Calculated properties

| Compound | Functional | In Hirshfeld charge (product) [e] | Si Hirshfeld charge (product) [e] |
|---|---|---|---|
| insertion In(CH3)3(g) + SiF2(g) → In(SiF2CH3)(CH3)2(g) | ωB97X-D3(BJ) | 0.51 | 0.34 |